Computed values

Task: estimate the r2SCAN result for the (100) surface of TiSiNbGe3 in C2 (6.4 Å film).
Answer: work function 4.30 eV

Q: What does r2SCAN give for the (101) surface plane of FrAlGe in P4/nmm, #129 (7.9 Å thick)?
A: The work function is 1.63 eV.

Task: estimate the PBEsol result for the (10-10) surface plane of TiCoSn in P63/mmc, #194 (11.4 Å thick).
Answer: work function 4.88 eV

Q: What does vdW-DF-C09 give for the (001) surface plane of Fe4Pt3Pd2 in C2/m, #12 (23.0 Å thick)?
A: The work function is 4.84 eV.